DFT (LDA) gives a 2D sheet of Bi2GeTe4 (space group #166) (1-layer) (remark: doubtful: it includes the strain energy of another functional's geometry) a ΔH_f of -0.12 eV/atom. DFT (LDA) gives AgW2 (space group #69) an average DOS within approximately ±0.2 eV of the Fermi level of 0.670 states/eV per atom and an average electron speed at the Fermi level of 5.379 10⁵ m/s. DFT-PBEsol gives Na4SeS5 (space group Cm) a ΔH_f of -0.70 eV/atom. DFT-PBEsol predicts that AlN3ScY (space group #15) has a harmonic mean of the directional hole effective masses of 0.415 mₑ. PW91 predicts that the D019 SnTi3 (0001) surface (t_film = 9.4 Å) (remark: doubtful: it includes the strain energy of another functional's geometry) has a γ_surf of 1.49 J/m². r2SCAN+D3(BJ) gives Ga2InSe3 (space group #156) a theoretical largest spacing between adjacent energy levels near the Fermi level of 1.108 eV and a theoretical occupied-unoccupied gap of 1.108 eV. DFT-PBE predicts that a neutral La antisite on the Pd site in Ge2LaPd2 (space group #139) (25 atoms/cell) has an average DOS within approximately ±0.4 eV of the Fermi level of 0.476 states/eV per atom. DFT-PBEsol predicts that a Ge substitutional on In (site 1 of 3) in InN2Sc (space group #156) (1 of 9 replaced) has a length of lattice vector a of 3.225 Å, a unit cell dimension c of 15.63 Å, a mean dopant-site bond length (CN = 6) of 2.142 Å and a relative change in mean atomic volume of -1.274 %. DFT-PBE gives the HfSi4Ti (010) surface (space group #38) (t_film = 3.6 Å) a mean NN distance of 2.436 Å, a z_max − z_min of the slab's atomic positions of 4.705 Å and a minimum atomic pair distance r_min of 2.345 Å. DFT (LDA) predicts that the Ga2PSb (11-20) surface (space group #156) (t_film = 8.1 Å) has an electron affinity χ of 4.16 eV. SevenNet-l3i5 (machine-learned potential) gives HfO5S (space group #62) a ΔH_f of -2.28 eV/atom. DFT-PBE predicts that the GaInS3 (11-20) surface (space group #161) (t_film = 12.9 Å) has a γ_surf of 0.03 J/m². DFT-PBEsol gives TiMoN2 (space group P-3m1) (remark: doubtful) an average DOS within approximately ±0.2 eV of the Fermi level of 0.266 states/eV per atom and an average electron speed at the Fermi level of 3.507 10⁵ m/s. MACE-MPA-0 (machine-learned potential) gives an As substitutional on Te in S2SeSn2Te (space group #156) (1 of 4 replaced) (remark: doubtful: it includes the strain energy of another functional's geometry) a substitutional energy of 0.74 eV. DFT-PBEsol gives CoIrSi2 (space group #4) a K_0 of 260 GPa. PBE+D3(BJ) predicts that MoSeTe (space group #186) has a harmonic mean of the directional hole effective masses of 1.092 mₑ, an isotropic shear modulus μ (Hill approximation) of 41.35 GPa, a Hill-averaged Young's modulus of 98.63 GPa, a C11 of 159.2 GPa and a C12 of 34.48 GPa. HSE03 gives GaIn2N5Sc2 (space group #8) a theoretical largest spacing between adjacent energy levels near the Fermi level of 2.557 eV and a theoretical occupied-unoccupied gap of 2.557 eV. HSE06@PBE predicts that the Cd2S2SeZn (010) surface (space group #44) (t_film = 8.3 Å) has an IP of 6.38 eV. rVV10 predicts that Cu substituting for Sn in SnPb3O4 (space group I4mm) (1 in 4) has a theoretical largest spacing between adjacent energy levels near the Fermi level of 0.735 eV and a theoretical occupied-unoccupied gap of 0.735 eV. PBE+D3(BJ) gives a 2D sheet of Mo2SSe3 (space group #12) (2-layer-thick film) a cleavage energy of 0.59 J/m². WC gives the CuSbTi (10-10) surface (space group #194) (t_film = 7.8 Å) a work function of 4.49 eV. DFT-PBEsol predicts that boron nitride (space group #216) has a length of lattice vector a of 3.608 Å, a density ρ of 3.510 g/cm^3, a mean NN distance of 1.562 Å and a minimum atomic pair distance r_min of 1.562 Å. Experimentally, BN (F-43m) has a = 3.615 Å (zincblende, 298 K) and a density of 3.48 g/cm³ (cubic, zincblende, theoretical density). HSE06@PBE gives orthorhombic ClNaO4 a theoretical minimum direct energy gap of 8.132 eV. PET-MAD-S 1.6 (machine-learned potential) predicts that F2N2RbRe (space group #15) has a ΔH_f of -1.28 eV/atom.